* rhombohedral CuCo3AlTa (R3m): r²SCAN magnetic moment 0.67 μB per atom
* CS2 (Pbcn): DD-RSH-CAM calculated bandgap 5.16 eV
* orthorhombic InRbTe (Cmcm): PBEsol electronic density of states near the Fermi level (within about 0.2 eV) 0.080 states/eV per atom
* Sr4As2ClBr (P-1), P2/m order: r²SCAN atomic volume 32.3 Å³/atom